Task: estimate the r2SCAN+rVV10 result for a surface Ge atom (bonded to 3 Ge, and to N of the adsorbate; 0.5 Å below the adsorbate-free surface's top heavy atom; one of 3 alike) beside the adsorbed product of the step Sn(NMe2)4 → Sn(NMe2)3* + NMe2* on bare Ge(100) slab with p(2×2) dimer buckling (coverage = 0.78/nm2) (remark: the product may have lower forms).
Answer: d_min(Ge–Ge) 2.46 Å, maximum Ge–Ge bond length 2.52 Å and Ge–N bond length to the adsorbate 2.04 Å